Calculated properties

DFT-PBEsol run on a-SiO2 surface at a coverage of 4.1 OH/nm², band of the torsion of OH bonded to Si (one mode per cell) at the reacting site before the step O-H* + Si(nPr)(OMe)3 → O-Si(OMe)3* + C3H8, 1.5 nm² per periodic cell (remark: not checked against measurements; one small patch, and a learned potential made the glass; less sure, as it couples to atoms that were held) finished: IR intensity per cell from the dynamic dipole normal to the surface = 9.4 km/mol
RPBE//rev-vdW-DF2 run on reaction Si2H6* → 2 SiH3* on Rh(111) precovered with 2.5 Me-amd per nm², 1.57 nm² cell, Me-amd: N,N'-dimethylacetamidinate (remark: it may split as it lands; the path may rise further; only an estimate, as no saddle converged; further bonds break past the saddle; the reactant is unbound in this method, so this means little) finished: Ea from the adsorbed reactant = 0.29 eV
DFT-r2SCAN run on model 3 of the SiO2/Si(001) interface, Si dangling bond (backed by three Si, a centre of the Pb family) near the interface, 0.9 Å into the Si from interface 1, total charge +1, reaction: Si-F → bare Si + F in a nearby bond (remark: one path at one site in one model; more than one step, with one saddle converged; not checked against measurements) finished: reverse barrier = 1.47 eV
LAK on r2SCAN geometries run on amorphous gallium zinc oxide with an atomic Ga:Zn ratio of 1:5, O atom (bonded to 4 Zn; 3.18 Å from the defect) at an O vacancy holding two H (charge +2; as one H on metal and a hydroxyl; the missing O was bonded to 2 Ga and 1 Zn; nearest metals Ga at 1.7 Å, Zn at 2.0 Å, Ga at 2.9 Å, Zn at 3.0 Å and Ga at 3.3 Å) (remark: such values missed their lab check; a learned potential made the glass) finished: C_Q (e²qQ/h) of ¹⁷O = 2.02 MHz
rev-vdW-DF2 run on Si(111) slab with H atoms on the remaining surface sites, band of the B-H stretch of BH3 bonded to Si (the lower in wavenumber of 2 such; one mode per cell) at the reacting site after the step B2H6(g) → BH3* + BH3(g) (at two neighbouring top atoms (bare Si and bare Si)), 1.2 nm² per periodic cell (remark: the product may have lower forms) finished: average bond length for the stretching mode = 1.245 angstrom
ωB97M-V//r2SCAN+rVV10 run on (10-14) MnCl2, reaction Mn(HCOO)* + Cl* → Mn vacancy + MnCl(HCOO)(g) at a top Mn atom (originally bonded to 5 Cl), 1.58 nm² slab cell (remark: not checked against measurements) finished: etch product desorption energy = 3.11 eV
r2SCAN ΔSCF on r2SCAN+rVV10 geometries run on F-covered AlN(0001) (3 F per 4 topmost Al), surface Al atom (bonded to 3 N and F; 1.8 Å below the adsorbate-free surface's top heavy atom; one of 2 alike) beside intact adsorbed NH3, at a coverage of 1.00/nm² (remark: its lab check passed, but had no case like this; the slab has an unscreened polarization field; a bond of the surface opens) finished: final-state component of the Al 2p3/2 CLS (referenced to the substrate line) = 0.30 eV
DFT-r2SCAN run on wurtzite GaN (P63mc), Cd on Ga's site next to F on N's site, charge -1, atom: Cd with 3 N at 2.17 to 2.26 Å and 1 F at 2.24 Å, part of the defect finished: QTAIM atomic charge of Cd in the ground state = 0.93 e
optB86b-vdW on r2SCAN geometries run on trigonal tantalum hemicarbide (Ta2C) (P-3m1, #164), gallium interstitial defect (remark: not checked against measurements; it pushes an atom of C off its site) finished: dissolution energy of Ga, referenced to bulk Ga = 4.57 eV
r2SCAN + dilute-defect thermodynamics with r2SCAN vibrations run on WSi2 (I4/mmm), interstitial Si, in an open site, not as a dumbbell, lowest such form found (remark: not checked against measurements; may not be converged with the cell's size) finished: lg cd at thermal equilibrium, 400 °C, stoichiometric material, cd per lattice site = -41.3, log₁₀ of the thermal-equilibrium defect concentration per lattice site at 400 °C for an 0.2 at.% Si excess = -35.2, log₁₀ of the thermal-equilibrium defect concentration per lattice site at 400 °C for an 0.2 at.% W excess = -52.0
DFT-r2SCAN run on amorphous In-Ga-Zn oxide (In:Ga:Zn = 1:1:2), In atom (neighbours O at 2.04, 2.05, 2.07 and 2.14 Å; nearest metal Zn at 3.03 Å; 2.16 Å from the defect) at an O vacancy (charge +2; the missing O was bonded to 1 In, 1 Ga and 1 Zn; nearest metals In at 2.2 Å, Ga at 2.3 Å, Zn at 2.4 Å, Zn at 3.2 Å and Zn at 3.3 Å) (remark: not checked against measurements; a learned potential made the glass; without the cell's charged background, about 0.2 eV higher per unit of positive charge; with the core hole its sign may differ) finished: In 1s BE shift (initial state only) vs. mean In BE of the defect-free film = 0.90 eV, In 1s binding energy shift in the initial-state approximation, relative to the same atom without the defect = 0.95 eV
RPBE//rev-vdW-DF2 run on Al(CH3)3* → Al(CH3)2* + CH3* on CH3-precovered (6.6 nm⁻²) Al/Co-terminated CoAl(110), slab cell with a surface area of 0.91 nm² (remark: the layer rearranges into a higher form than its reference, and a lower one may exist; an adsorbed state may be short-lived; only an estimate, as no saddle converged; DFT didn't follow the whole path) finished: reverse activation barrier from the separately adsorbed products = 1.89 eV